Computed values

Within rVV10, 1T-VS2 (space group P-3m1) is found to have a volume of 17.7 Å³ per atom.
trigonal Ti₂CN₄ (space group P3̄m1) was studied in BEEF-vdW, where its volume equals 10.8 Å³ per atom.
rhombohedral SnHg₂Zn₂Te₅ (space group R3m) was studied in PET-MAD-S 1.6 (machine-learned potential), where its volume equals 34.2 Å³ per atom.
Within HSE06, monoclinic Mg₆Hf₂ZrIn₃ (space group C2/m) (at a pressure of 6 GPa) is found to have a volume of 19.7 Å³ per atom.
trigonal BaSWO₆ (space group P3) was studied in PET-OMAD-S+D3(BJ) (machine-learned potential), where its volume equals 14.9 Å³ per atom.
K2PbSnSb2 (space group P3m1) was studied in LAK, where its volume equals 39.5 Å³ per atom.
Within PBEsol, rhombohedral GaAl₃BP₅ (space group R3m) (+2% biaxial strain parallel to (0001)) is found to have a volume of 19.2 Å³ per atom.
Within HSE06, Zn2SnSiAs4 (space group I-42m) (at 1.5 GPa) is found to have a volume of 22.9 Å³ per atom.
tetragonal Rh₂AuGe (space group P4/mmm) was studied in PBEsol, where its volume equals 14.6 Å³ per atom.
Within TM, hexagonal Zr₂AuC (space group P6₃/mmc) is found to have a volume of 16.7 Å³ per atom.
Within OFR2, cubic SrYAl₄ (space group F4̄3m) (-1% biaxial strain parallel to (110)) is found to have a volume of 20.9 Å³ per atom.
Within PBEsol, cubic Co₃PtN (space group Pm3̄m) (+1% biaxial strain parallel to (001)) is found to have a volume of 10.7 Å³ per atom.